Computed values

1. (110) surface of molybdenum with a 2×1 superstructure of oxygen in threefold hollows at half-monolayer coverage, surface Mo atom (bonded to O and 10 Mo, and to Cl of the adsorbate; 1.1 Å below the adsorbate-free surface's top heavy atom; one of 4 alike) beside reacted MoOCl4 (split into Cl3MoO (on Mo and O) and Cl (on Mo)), surface concentration Γ = 0.89 nm⁻²: r²SCAN+rVV10 (remark: other products may be lower) r(Mo-O) 2.15 Å, shortest Mo–Mo bond length 2.57 Å, maximum Mo–Mo bond length 3.24 Å, surface–adsorbate Mo–Cl bond length 2.58 Å